| Formula | Symmetry | Case | Functional | Remark | Result |
|---|---|---|---|---|---|
| ZrCp(NMe2)3 adsorbed on θ-TaN(0001), with a full layer of NH in the places of the next N | - | coverage 1.12 per nm², intact | rev-vdW-DF2 | not checked against measurements; an idealized termination | adsorption energy (negative if bound) -0.83 eV |
| chlorine interstitial defect in a-In-Zn-O, In/Zn = 1/1 | - | at a site where it rests at charge -1 as a chloride ion, with Cl bonded to Zn at 2.51 Å, In at 2.58 Å, Zn at 2.70 Å, In at 2.80 Å, In at 2.89 Å, Fermi level at the conduction band minimum, against ½Cl2 | DD-PBE0 | a learned potential made the glass; not checked against measurements; one site in one model | formation energy at charge -1 -0.90 eV |
| interstitial Mg in a bond-switching model of normal-density amorphous SiO2 | - | charge +2, mean over cells | r²SCAN | the glass is a bond-switching model | Bader net charge qB of Mg at the initial site of the migration path 1.79 e; net spin moment at the start of migration 0 μB; dNN(Mg) in the initial state of migration 2.03 Å; distortion energy of the amorphous matrix in the initial state of migration 2.01 eV |
| silanol-terminated SiO2 (α-cristobalite, (101) face) with 4.9 single ≡Si–OH sites per nm² | - | Al atom (in C3H9Al; bonded to 3 C, and to O of the surface) of the adsorbed product of the step O-SiMe3* + Al2Me6 → O-Al2Me5* + SiMe4 (earlier: SiMe3(NMe2) binds at O-H and loses NMe2 as HNMe2), coverage 0.61 per nm² | r2SCAN ΔSCF on r2SCAN+rVV10 geometries | not checked against measurements; the product may have lower forms | core-level Al 2p3/2 binding-energy shift (relative to Al bonded to 4 C in gaseous Al2Me6) -0.13 eV; initial-state part of the Al 2p3/2 shift (relative to Al bonded to 4 C in gaseous Al2Me6) 0.34 eV; final-state (screening) part of the Al 2p3/2 shift (relative to Al bonded to 4 C in gaseous Al2Me6) -0.47 eV |
| hexagonal Co | P6_3/mmc | H trapped at a vacancy, ferromagnetic, H next to 5 Co, including the vacancy's formation, H taken from H2 gas | PBEsol on rescaled RPBE geometries | not checked against measurements | dissolution energy neglecting zero-point vibrations 1.76 eV; solution energy including RPBE zero-point energy 1.78 eV |
| HfZrO4 | Pc | Ti on Hf's site, an ordered alloy, in its lowest form at each charge | HSE | not checked against measurements | (−2/−1) CTL above the VBM 5.11 eV; shift per unit pressure of the (-1/-2) defect level measured from the valence band edge, ET − EV 28 meV/GPa; shift per unit pressure of the (-1/-2) trap depth measured from the conduction band edge, EC − ET -17 meV/GPa |
| Na on Ta's site in amorphous Ta4N5 | - | mean over sites | RPBE on r2SCAN geometries | not checked against measurements; a learned potential made the glass | substitutional defect formation energy (bulk Na and bulk Ta reservoirs) 1.06 eV |
| isolated neutral Ca–Cd atom pair | - | lowest electronic state found, spin-unrestricted | scalar-relativistic ωB97M-V | unlike r2SCAN's | excess of α over β electrons at an interatomic distance of 0.45 Å 2; excess of α over β electrons at an interatomic distance of 2.4 Å 0.00 |
| gaseous SnMe3F⁺ | - | doublet, cation of: fluorotrimethyltin | ωB97X-D3(BJ) | - | energy of zero-point vibrations 2.946 eV |
| wz-AlN:Zn,Zr with 8.33% Zn and 8.33% Zr as percentages of all cation sites | - | (0001) film at -1% biaxial strain, one quasi-random Al40Zn4Zr4N48 cell | r2SCAN+rVV10 | this method missed its lab check | electromechanical coupling coefficient k_t² 6.5 % |
| monoclinic HfO2(001) slab confined between the (001) faces of two TaN electrodes | - | O atom (bonded to 2 Hf at 1.98 to 2.19 Å and 1 Ta at 2.09 Å; 3.0 Å from the defect's centre; 2.0 Å into the monoclinic HfO2(001) from the electrode's outer plane) at O on N's site (in the electrode's outer plane) in a stack | LAK ΔSCF on r2SCAN geometries | atoms' shifts narrowly missed their lab check; one small model of the interface; the stack has a lower, rebuilt form | ΔEB(O 1s) relative to the same atom in the defect-free system 0.12 eV |
| porous OSG (SiCOH) network of composition Si27C18O45H54 with three Si atoms for every two methyl groups | - | reaction Si-O + HCl → Si-Cl + H-O of one molecule with one Si-O bond, at one 1.62 Å bond picked as typical, with the attacked Si bonded to 3 O and 1 C, and the leaving O to 2 Si at an angle of 150° to the bond | transition-state theory on r2SCAN+rVV10 | not checked against measurements; the glass is a bond-switching model; rough, as the saddle's unstable mode wasn't resolved; no tunnelling or back reaction | log₁₀(k0/s⁻¹) at 25 °C, with the zero-point term absorbed into the prefactor k0 10.7; log10 rate coefficient (s⁻¹, molecule already at the bond, 400 °C) -0.5; log10 per-bond rate (s⁻¹, equilibrated with 1 bar of gas, 400 °C) -4.2; log₁₀(k0/s⁻¹) at 400 °C, with the zero-point term absorbed into the prefactor k0 11.0; log10 rate coefficient (s⁻¹, molecule already at the bond, 900 °C) 4.5; log10 per-bond rate (s⁻¹, equilibrated with 1 bar of gas, 900 °C) -0.1 |
| a-Al2O3 (7.2 OH/nm²) | - | reaction Mo(cht)(CO)3 → Mo(cht)(CO)2* + CO (Mo(cht)(CO)3 = tricarbonyl(cycloheptatriene)molybdenum), 1.11 nm² cell, gas at 10 Pa | transition-state theory on r2SCAN+rVV10 | this method missed its lab check on sticking probabilities; one patch of a glass that a learned potential made; the slab has a lower form | Arrhenius activation energy referenced to the adsorbed state at 250 °C 1.35 eV; lg(A/s⁻¹) for the forward reaction of the adsorbed reactant, T = 250 °C 12.8; log10 of the rate constant from the adsorbed state in s⁻¹ at 250 °C -0.2; log10 of the reverse rate constant in s⁻¹ at 250 °C 6.8; log10 of the reaction probability at 250 °C -8.9 |
| bare Cu(111) | - | ordered monolayer of the thiol C6H5F9S (R-SH → RS* + ½ H2, R = 1H,1H,2H,2H-perfluorohexyl), 3.04 molecules per nm², 1 per cell | optB88-vdW on rev-vdW-DF2 geometries | this kind of calculation missed its lab check; without the metal adatoms that real thiolates bind; such changes were mostly too negative; noisy by about 0.05 eV | work function change upon coating 0.03 eV |
| ZnEt2 adsorbed on bare Cu2O(111) | - | coverage 0.81 per nm², reacted: split into ZnC2H5 (on Cu and O) and C2H5O (with O from the surface, unbound), 1 Zn-C bond opened | RPBE-D3//r2SCAN+rVV10 | not checked against measurements; other products may be lower | reactive chemisorption energy, gas-phase reference (negative = exothermic) -2.66 eV |
| amorphous InGaZnO4 (cooled at 3 K/ps) | - | H atom (neighbours Zn at 1.83 Å (which has 4 O); nearest O at 2.16 and 2.39 Å) with the most spin in its sphere at interstitial H (charge 0; as H on metal; nearest metals Zn at 1.8 Å, Ga at 2.2 Å, Zn at 2.4 Å, Zn at 2.6 Å and Ga at 2.7 Å) | HSE06 on r2SCAN geometries | a learned potential made the glass; this form is never the stable one in HSE06 | isotropic hyperfine coupling a_iso(¹H) 1031 MHz; principal ¹H hyperfine coupling constant of least magnitude 1027 MHz; ¹H hyperfine coupling tensor principal component (intermediate in magnitude) 1031 MHz; principal ¹H hyperfine coupling constant of greatest magnitude 1035 MHz |
| Pca2_1 ZrO2 (111) slab in vacuum (5 cation layers) | - | polar axis c, with 1 × (O replaced by 2 F) on each face per 46 Å² cell | PBEsol on r2SCAN+rVV10 geometries | not checked against measurements; includes the effect of the field from its faces' net charge; it may have no barrier to the lower form; only metastable | area-normalized excess energy ΔE/2A (average of both faces, relative to the crystal and free HF and H2O at 0 K) 0.525 J/m²; relative energy (references: monoclinic P21/c bulk, free HF and free H2O, 0 K) 202.3 meV per cation; E_sub per substitution of 2 F for one O on the pristine slab, using HF and producing H2O (negative when energetically favoured) -2.187 eV |
| the gas-phase reaction Ru(tBu-amd)2(CO)2 + H2 → RuH(tBu-amd)(CO)2 + HtBu-amd | - | tBu-amd: N,N'-di-tert-butylacetamidinato | ωB97M(2)//PBE0-D3(BJ) | not checked against measurements | heat of reaction at 298 K (ΔH, negative if exothermic) 75.9 kJ/mol |
| the gas-phase oxidative addition RuCl4 + H2 → RuH2Cl4 | - | - | ωB97M-V//ωB97X-D3(BJ) | this method missed its lab check on activation energies; a ground state's spin is unsure; spin-contaminated; part of the path wasn't followed, so the barrier may be higher; a far lower saddle may exist | enthalpy of the singlet transition state relative to the separated reactants at 298 K 114.6 kJ/mol |
| dissociative attachment process e + AsF5 → F⁻ + AsF4 in the gas phase | - | - | r2SCAN-D4//ωB97X-D3(BJ) | not checked against measurements | 0 K thermochemical threshold energy 0.89 eV |
| electron-induced loss of a singly charged fluorine cation from gas-phase CrF3 leaving neutral CrF2 and 2 free electrons | - | - | r2SCAN-D4//ωB97X-D3(BJ) | not checked against measurements | 0 K thermochemical threshold energy 22.38 eV |
| amorphous 1:2:1 indium-gallium-zinc oxide | - | O atom (bonded to 1 In, 1 Ga and 1 Zn; 2.83 Å from the defect) at an O vacancy holding two H (charge 0; as two H on metals; the missing O was bonded to 1 In, 2 Ga and 1 Zn; nearest metals Ga at 1.8 Å, Ga at 2.1 Å, In at 2.1 Å, Zn at 2.6 Å and Zn at 3.6 Å) | LAK on r2SCAN geometries | such values missed their lab check; a learned potential made the glass | ¹⁷O C_Q 4.54 MHz |
| Pca2_1 HfO2 (011) slab in vacuum (8 cation layers) | - | polar axis c, with 1 × (F⁻ added on the positive face and H⁺ added on the negative face) per 37 Å² cell | r2SCAN+rVV10 | not checked against measurements | interplanar spacing of cation planes 7 and 8, indexed from the surface the polarization points toward 1.603 Å |
| gas-phase ion-pair formation e⁻ + InBr3(NCMe) → InBr3⁻ + MeCN⁺ + e⁻ | - | NCMe: acetonitrile | ωB97M-V//ωB97X-D3(BJ) | not checked against measurements | 0 K thermochemical threshold energy 10.29 eV |